RbZnInI4 (P21/m) by r2SCAN+rVV10 => volume 40.0 Å³/atom